Simulation summary

crystal, space group, case, functional, remark, percentage of ballistic conductance carried by majority-spin electrons [%]
NiSi2, Fm-3m, "free-standing 0.62 nm thick (111) film, 6 atomic layers, both faces Si-terminated and cut 0.78 Å above the next Ni layer, with 8 H atoms/nm² adsorbed in an ordered layer on the top face, 300 K, current along [1-21]", RPBE on rescaled r2SCAN geometries, not checked against measurements, 39